{"compound": "GaAs", "system": "N_As–H_i, net spin 1 μB at charge 0 and 0 μB at charge -1, in a metastable form at charge -1", "method": "HISS", "remark": "such values missed their lab check", "emission width at 0 K (hole capture at charge -1) [eV]": 0.20}
{"compound": "diamond (C)", "system": "B_i, net spin 0 μB at charge +1 and 1 μB at charge 0, in a metastable form at charge +1", "method": "HISS", "remark": "such values missed their lab check", "emission width at 0 K (electron capture at charge +1) [eV]": 0.21, "emission width at 0 K (hole capture at charge 0) [eV]": 0.30}
{"compound": "monoclinic HfO2", "space_group": "P21/c", "system": "Ba_Hf–V_O, on the O site with 3 Hf neighbours at a mean 2.08 Å, net spin 0 μB at charge -2 and 1 μB at charge -3", "method": "HSE", "remark": "the host also self-traps holes; such values missed their lab check", "emission width at 0 K (hole capture at charge -3) [eV]": 0.48}
{"compound": "monoclinic Ga2O3", "system": "S_O–V_O, on the O site with 3 Ga neighbours at a mean 1.91 Å and the O site with 3 Ga neighbours at a mean 1.87 Å, net spin 1 μB at charge +1 and 0 μB at charge 0, in a metastable form at charge +1", "method": "DD-r2SCAN", "remark": "one charge is never the lowest (negative U); such values missed their lab check", "emission width at 0 K (electron capture at charge +1) [eV]": 0.53}